With PET-MAD-S 1.6 (machine-learned potential), we obtain for HfZrTi2Ni4Ge4 [Pm] (+3.38% shear strain between [010] and [001]) a frequency of the lowest Γ-point optical mode (negative values denote imaginary frequencies) of 108.3 1/cm.
Calculations on ZrCuGa2 [P4/mmm] (at 1.5 GPa) with DFT (PBEsol) yield a frequency of the lowest Γ-point optical mode (negative values denote imaginary frequencies) of 98.16 1/cm.
Calculations on CaRuSi2 [P4/mmm] with HSE12+SOC yield a frequency of the lowest Γ-point optical mode (negative values denote imaginary frequencies) of 92.51 1/cm.
Calculations on NaLiZrSe3 [C2/m] (+1.6% biaxial strain in the (001) plane, other dimensions held) with PET-MAD-S 1.6 (machine-learned potential) yield a frequency of the lowest Γ-point optical mode (negative values denote imaginary frequencies) of 50.96 1/cm.